Calculations on an O atom (bonded to 1 In, 1 Ga and 1 Zn; 3.58 Å from the defect) at an O vacancy holding one H (charge -1; as H on metal; the missing O was bonded to 1 In, 1 Ga and 2 Zn; nearest metals Zn at 1.6 Å, Zn at 1.8 Å, Ga at 2.2 Å, In at 2.3 Å and Zn at 2.6 Å) in amorphous oxide with a metal composition of In:Ga:Zn = 1:3:6 with r²SCAN (remark: not checked against measurements; a learned potential made the glass; it may ionize in a larger cell; metals trap two of the electrons, and in HSE06 such forms are almost never as stable as charge +1; without the cell's charged background, about 0.2 eV higher per unit of positive charge; with the core hole its sign may differ) yield an initial-state O 1s core-level shift (CLS) from the mean O binding energy in the defect-free film of -0.40 eV and an initial-state ΔBE(O 1s) vs. the same atom without the defect of -0.26 eV.
Calculations on an O atom (neighbours Ga at 1.88 Å (which has 4 O), Zn at 2.01 Å (4 O), Zn at 2.03 Å (4 O), Zn at 2.03 Å (4 O)) in amorphous gallium zinc oxide with an atomic Ga:Zn ratio of 2:1 (sample 4, generated by quenching, no defect introduced) with r²SCAN (remark: not checked against measurements; a learned potential made the glass) yield an initial-state O 1s core-level shift (CLS) from the mean O binding energy in the defect-free film of 0.41 eV.
With r²SCAN, we obtain for an O atom (bonded to 4 Zn; 2.84 Å from the defect) at an O vacancy holding one H (charge +1; as H on metal; the missing O was bonded to 3 In and 1 Zn; nearest metals In at 2.0 Å, Zn at 2.2 Å, In at 2.2 Å, In at 2.7 Å and Zn at 3.3 Å) in amorphous In-Zn oxide (In:Zn = 2:1) (remark: not checked against measurements; a learned potential made the glass; without the cell's charged background, about 0.2 eV higher per unit of positive charge; with the core hole its sign may differ) an initial-state O 1s core-level shift (CLS) from the mean O binding energy in the defect-free film of -0.19 eV and an initial-state ΔBE(O 1s) vs. the same atom without the defect of 0.19 eV.
Calculations on an O atom (bonded to 3 In; 3.72 Å from the defect) at an O vacancy holding two H (charge 0; as two H on metals; the missing O was bonded to 3 In and 1 Zn; nearest metals In at 2.0 Å, In at 2.1 Å, Zn at 2.5 Å, In at 2.6 Å and Zn at 3.2 Å) in amorphous oxide with a metal composition of In:Ga:Zn = 2:1:3 with r²SCAN (remark: not checked against measurements; a learned potential made the glass; with the core hole its sign may differ) yield an initial-state O 1s core-level shift (CLS) from the mean O binding energy in the defect-free film of -0.27 eV and an initial-state ΔBE(O 1s) vs. the same atom without the defect of 0.04 eV.